Calculated properties

| crystal | system | theory | result |
|---|---|---|---|
| gaseous [(AlH3)2]⁺ | doublet, cation of: aluminium trihydride dimer | ωB97X-D3(BJ) | zero-point energy 1.157 eV; lowest normal-mode frequency (harmonic) 264 cm-1; ω_max (harmonic) 2056 cm-1 |
| gaseous ZnMe(StBu)⁻ | doublet, anion of: (tert-butanethiolato)(methyl)zinc | ωB97X-D3(BJ) | zero-point energy 4.304 eV |
| gaseous SnMe2I | name: iododimethyltin | ωB97X-D3(BJ) | zero-point energy 1.977 eV |
| gaseous NHBr⁻ | triplet, in loosely held pieces, anion of: bromohydridonitrogen | ωB97X-D3(BJ) | zero-point energy 0.257 eV |
| gaseous [(GaF3)2]⁻ | doublet, rearranged, anion of: gallium trifluoride dimer | ωB97X-D3(BJ) | zero-point energy 0.341 eV; lowest normal-mode frequency (harmonic) 12 cm-1; ω_max (harmonic) 669 cm-1 |
| gaseous PtF4 | name: platinum tetrafluoride | ωB97X-D3(BJ) | zero-point energy 0.240 eV; lowest normal-mode frequency (harmonic) 139 cm-1; ω_max (harmonic) 752 cm-1 |
| gaseous NbCl5(OH2) | name: aquapentachloroniobium | ωB97X-D3(BJ) | zero-point energy 0.884 eV |
| gaseous AlF(OH)⁺ | singlet, cation of: fluoro(hydroxo)aluminium | ωB97X-D3(BJ) | zero-point energy 0.410 eV; lowest normal-mode frequency (harmonic) 86 cm-1; ω_max (harmonic) 3973 cm-1 |
| gaseous IF4⁻ | singlet, anion of: iodine tetrafluoride | ωB97X-D3(BJ) | zero-point energy 0.175 eV; lowest normal-mode frequency (harmonic) 131 cm-1; ω_max (harmonic) 524 cm-1 |
| gaseous ReO3Br | name: bromotrioxorhenium | ωB97X-D3(BJ) | zero-point energy 0.303 eV; lowest normal-mode frequency (harmonic) 177 cm-1; ω_max (harmonic) 1102 cm-1 |
| gaseous AlMe(PH3)⁺ | doublet, cation of: methyl(phosphine)aluminium | ωB97X-D3(BJ) | zero-point energy 1.703 eV |
| gaseous BrF3⁻ | doublet, anion of: bromine trifluoride | ωB97X-D3(BJ) | zero-point energy 0.114 eV |
| gaseous Ta(NtBu)(NEtMe)3⁺ | doublet, cation of: (tert-butylimido)tris(ethylmethylamido)tantalum (TBTEMT) | ωB97X-D3(BJ) | zero-point energy 12.520 eV |
| gaseous Ru(EtCp)Et(CO)⁻ | doublet, rearranged, anion of: carbonyl(ethyl)(ethylcyclopentadienyl)ruthenium | ωB97X-D3(BJ) | zero-point energy 5.780 eV |
| gaseous NbO⁺ | triplet, cation of: niobium monoxide | ωB97X-D3(BJ) | zero-point energy 0.070 eV; harmonic wavenumber (ωe) 1135 cm-1 |
| gaseous Ti(vinyl)Cl3⁺ | doublet, rearranged, cation of: trichloro(vinyl)titanium | ωB97X-D3(BJ) | zero-point energy 1.293 eV |
| gaseous As2 | name: diarsenic | ωB97X-D3(BJ) | zero-point energy 0.031 eV; harmonic wavenumber (ωe) 501 cm-1 |
| gaseous Te(OH)⁺ | triplet, cation of: hydroxotellurium | ωB97X-D3(BJ) | zero-point energy 0.331 eV |
| gaseous AsOI2 | name: diiodooxoarsenic | ωB97X-D3(BJ) | zero-point energy 0.116 eV |
| gaseous Ti(C5Me5)(OMe)2⁺ | singlet, cation of: dimethoxo(pentamethylcyclopentadienyl)titanium | ωB97X-D3(BJ) | zero-point energy 8.419 eV |
| gaseous GaH3(C2H4) | name: (ethylene)trihydridogallium | ωB97X-D3(BJ) | zero-point energy 2.021 eV |
| gaseous GeCl3(NCO)⁺ | doublet, cation of: trichloro(isocyanato)germane | ωB97X-D3(BJ) | zero-point energy 0.444 eV; lowest normal-mode frequency (harmonic) 36 cm-1; ω_max (harmonic) 2050 cm-1 |
| gaseous ZnMe(tBu)⁺ | doublet, cation of: (tert-butyl)(methyl)zinc | ωB97X-D3(BJ) | zero-point energy 4.217 eV |
| gaseous SnH3(NHMe) | name: trihydrido(methylamido)tin | ωB97X-D3(BJ) | zero-point energy 2.030 eV |